Computed values

DFT (PBEsol) run on Co2Li (space group No. 194), neutral vacant Co site (site 1 of 2), 36-atom cell finished: average nearest-neighbor outward relaxation at the defect site = -0.052 Å, maximum change in position of a host atom = 0.053 Å
DFT-LDA run on AgO4Sr2 (0 0 1) surface (space group No. 139), 6.2 Å film (remark: doubtful) finished: DOS within ~0.2 eV of EF = 0.198 states/eV per atom
DFT (PBE) run on Al3AsNP (11-20) surface (space group No. 156), 7.3 Å film finished: VBM depth below vacuum = 5.15 eV
PET-MAD-S 1.6 (machine-learned potential) run on tantalum digermanide (space group No. 153), neutral vacant Ge site, 27-atom cell, Ge-rich finished: formation enthalpy = 0.84 eV
hybrid DFT (HSE06) run on CuPt-type Ga0.5In0.5As (11-20) surface, 8.3 Å film finished: calculated Eg^dir = 1.699 eV [experiment: bulk Ga0.5In0.5As (alloy, F-43m): band gap = 0.81 eV]
vdW-DF-cx run on HfS2Se2Ti (space group No. 164), Br on the S site, 12.5% Br finished: DOS within ~0.4 eV of EF = 0.308 states/eV per atom
RPBE+D3 run on ordered SnS0.5Se1.5 (space group No. 10) finished: calculated maximum gap around the Fermi energy = 0.748 eV, calculated highest occupied to lowest unoccupied eigenvalue gap = 0.748 eV
DFT (PBE) run on Mo3NbS8 (space group No. 25) finished: DOS within ~0.4 eV of EF = 0.234 states/eV per atom